At the HSE06 level, a defect pair of a germanium dopant on a gallium site and a fluorine dopant on a nitrogen site in GaN (net spin 0 μB at charge +3 and 1 μB at charge +2) (remark: one charge is never the lowest (negative U); the pair isn't bound at some charges) shows an ε(+3/+2) − E_v of 1.53 eV and an E_c − ε(+3/+2) of 1.68 eV.
According to r2SCAN, Bi on Ge's site next to P on Ge's site in diamond-cubic Ge (Fd-3m) (in its lowest form at each charge) (remark: the pair may not be bound) has an ε(+2/0) − E_v of 0.07 eV, a pressure dependence of the (+2/0) level above E_V, d(E_T − E_V)/dP of -12 meV/GPa and a d[E_C − ε(+2/0)]/dP of 59 meV/GPa.
According to HSE06, iron in an interstitial position in GaAs (net spin 4 μB at charge +2 and 3 μB at charge +1, in a metastable form at charge +1) has an ε(+2/+1) − E_v of 0.35 eV and an E_c − ε(+2/+1) of 1.01 eV.
At the dielectric-dependent range-separated hybrid r2SCAN level, 2Cl_S (adjacent sites, opposite S planes) in freestanding 1L 2H-WS2 (remark: such values missed their lab check) shows an ε(+2/+1) − E_v of 0.72 eV, an E_c − ε(+2/+1) of 2.21 eV, a (+2/+1) charge transition level relative to the vacuum level of -5.71 eV, an ε(+1/0) − E_v of 1.53 eV, an E_c − ε(+1/0) of 1.40 eV and a (+1/0) charge transition level relative to the vacuum level of -4.90 eV.
According to r2SCAN, a germanium dopant on a zinc site in ZnSe (in its lowest form at each charge) (remark: not checked against measurements) has an ε(+1/0) − E_v of 0.93 eV, a pressure dependence of the (+1/0) level above E_V, d(E_T − E_V)/dP of 21 meV/GPa and a d[E_C − ε(+1/0)]/dP of 45 meV/GPa.
At the DD-PBE0 on r2SCAN geometries level, an extra Ir atom in borophosphosilicate glass with 3 B and 2 P per 14 Si (mean over cells' lowest sites) (remark: not checked against measurements; the glass is a bond-switching model) shows an ε(+3/+2) − E_v of 1.71 eV, an ε(+2/+1) − E_v of 3.80 eV, an ε(+1/0) − E_v of 5.16 eV and an ε(0/-1) − E_v of 6.79 eV.
According to HSE06, a cerium dopant on a beryllium site in bromellite (BeO) (remark: less sure for a partly filled d or f shell; the host's gap may be too narrow; not checked against measurements) has an ε(+2/+1) − E_v of 2.81 eV, an E_c − ε(+2/+1) of 6.75 eV, an ε(+1/0) − E_v of 7.47 eV, an E_c − ε(+1/0) of 2.10 eV, an ε(0/-1) − E_v of 8.22 eV and an E_c − ε(0/-1) of 1.35 eV.
At the HSE06 level, interstitial Cl in cubic La2O3 (Ia-3) (remark: a lower state may be missing; r2SCAN misplaces the host's 4f levels; the host's gap may be too narrow; the guest may have taken a host atom's site; this method missed its lab check) shows an ε(+1/-1) − E_v of 1.26 eV and an E_c − ε(+1/-1) of 3.68 eV.
According to G0W0@r2SCAN + r2SCAN relaxation energies, molybdenum in an interstitial position in InAl3P4 (P-43m, no. 215) (an ordered alloy) (remark: a lower state may be missing; less sure for a partly filled d or f shell; the host's gap may be too narrow; not converged with the cell's size; not checked against measurements) has an ε(+1/0) − E_v of 1.36 eV.
At the HSE06 level, a defect pair of a silicon monovacancy and a phosphorus dopant on a germanium site in zinc-blende SiGe (an ordered alloy, net spin 0 μB at charge +1 and 1 μB at charge 0) shows an ε(+1/0) − E_v of 0.11 eV and an E_c − ε(+1/0) of 0.98 eV.
At the r2SCAN with HSE06 band edges level, a strontium dopant on a cerium site in ceria (CeO2) (Fm-3m, no. 225) (remark: r2SCAN misplaces the host's 4f levels; a charge may not be stable; the host's gap may be too narrow; the carriers probably lie mostly on the host's atoms) shows an ε(+2/0) − E_v of 0.76 eV, an E_c − ε(+2/0) of 2.87 eV, an ε(0/-2) − E_v of 0.98 eV and an E_c − ε(0/-2) of 2.65 eV.
According to r2SCAN+rVV10 with HSE06 band edges, a germanium dopant on a selenium site in MgZnSe2 (P-4m2, no. 115) (an ordered alloy) (remark: the host's gap may be too narrow) has an ε(+2/+1) − E_v of 0.65 eV, an E_c − ε(+2/+1) of 2.29 eV, an ε(+1/0) − E_v of 0.92 eV, an E_c − ε(+1/0) of 2.02 eV, an ε(0/-1) − E_v of 1.87 eV and an E_c − ε(0/-1) of 1.07 eV.
According to r2SCAN, a defect pair of a carbon monovacancy and a fluorine dopant on a carbon site in 4H-SiC (on the quasi-cubic site of C and the quasi-cubic site of C, net spin 1 μB at charge 0 and 0 μB at charge -1) (remark: this method missed its lab check) has an ε(0/-1) − E_v of 1.84 eV and an E_c − ε(0/-1) of 0.77 eV.
At the HSE06 level, Sb_Bi in free-standing monolayer BiOCl (remark: one charge is never the lowest in HSE06 (negative U); such values missed their lab check) shows an ε(+2/+1) − E_v of 1.53 eV, an E_c − ε(+2/+1) of 2.24 eV, a (+2/+1) charge transition level relative to the vacuum level of -6.65 eV, an ε(+1/0) − E_v of 0.70 eV, an E_c − ε(+1/0) of 3.07 eV and a (+1/0) charge transition level relative to the vacuum level of -7.47 eV.
At the r2SCAN level, one Mn interstitial in organosilicate glass (SiCOH) with one CH3 per Si (mean over cells' lowest sites) (remark: not checked against measurements; the glass is a bond-switching model) shows an ε(+2/+1) − E_v of 2.45 eV and an ε(+1/0) − E_v of 2.82 eV.
At the G0W0@r2SCAN + r2SCAN relaxation energies level, a palladium dopant on a boron site in cubic BAs (remark: less sure for a partly filled d or f shell; not converged with the cell's size; not checked against measurements) shows an ε(+1/0) − E_v of 0.58 eV and an ε(0/-1) − E_v of 1.36 eV.
At the HSE06 on r2SCAN geometries level, an extra Ti atom in hydrogenated amorphous silicon carbonitride (SiCN:H) with 39% H (mean over cells' lowest sites) (remark: not checked against measurements; the glass is a bond-switching model) shows an ε(+1/0) − E_v of 2.65 eV.
According to HSE06, Pd on Al's site in ScAl7N8 (Cm) (an ordered alloy, on the 2a site with 4 N neighbours at a mean 1.91 Å) (remark: less sure for a partly filled d or f shell; the host's gap may be too narrow) has an ε(+2/+1) − E_v of 0.51 eV, an E_c − ε(+2/+1) of 4.83 eV, an ε(+1/0) − E_v of 1.35 eV, an E_c − ε(+1/0) of 4.00 eV, an ε(0/-1) − E_v of 2.15 eV and an E_c − ε(0/-1) of 3.20 eV.
At the HSE06 on r2SCAN geometries level, a single interstitial Ni atom in a-As2Se3 (mean over cells' lowest sites) (remark: not checked against measurements; a learned potential made the glass; the guest binds to a flaw of the glass in some cells) shows an ε(+1/0) − E_v of 0.91 eV and an ε(0/-1) − E_v of 1.39 eV.
According to DD-RSH-CAM, a barium dopant on a boron site in cubic BP (remark: this method missed its lab check) has an ε(0/-1) − E_v of 1.13 eV and an E_c − ε(0/-1) of 0.82 eV.
At the G0W0@r2SCAN + r2SCAN relaxation energies level, Br on O's site in ferroelectric LiTaO3 (R3c) (remark: the host's gap is unsure; not converged with the cell's size; not checked against measurements) shows an ε(+3/+1) − E_v of 1.32 eV.
At the r2SCAN level, Ga on Zn's site next to a vacancy of Zn in wurtzite ZnO (P63mc) (net spin 1 μB at charge 0 and 0 μB at charge -1) (remark: this method missed its lab check) shows an ε(0/-1) − E_v of 0.28 eV and an E_c − ε(0/-1) of 0.98 eV.
At the HSE06 level, interstitial P in zinc-blende GaP (F-43m) (net spin 1 μB at charge 0 and 0 μB at charge -1) shows an ε(0/-1) − E_v of 1.26 eV and an E_c − ε(0/-1) of 0.99 eV.
According to DD-r2SCAN, a nickel dopant on a silicon site in sinoite (Si2N2O) (net spin 3 μB at charge -1 and 2 μB at charge -2) has an ε(-1/-2) − E_v of 3.96 eV and an E_c − ε(-1/-2) of 4.08 eV.